{"formula": "ScAuZn", "sg": "Cmcm", "case": "keeping the ScPdZn lattice", "xc": "r²SCAN+rVV10", "N(E) within ~0.2 eV of E_F [states/eV per atom]": 0.389}
{"formula": "FeNiCl4", "sg": "Cmmm", "xc": "PBEsol", "E_form [eV/atom]": -0.88}